Simulation summary

LDA run on InAl3P3As (Pmm2) finished: formation enthalpy = -0.47 eV per atom
PBEsol run on Pr2PdZnO6 (#148) finished: formation enthalpy = -2.20 eV per atom
revTPSS run on Mo4SSe3Te4 (#8), +1.2% [010]/[100] shear strain finished: mh* (harmonic average over directions) = 1.707 m_0
PBEsol run on K2PtCl6 (P4/mnc) finished: ε∞ (isotropic average) = 3.453, directionally averaged long-wavelength refractive index = 1.858; vs experiment: K2PtCl6 (Fm-3m): refractive index 1.827 (at 577 nm, 298 K)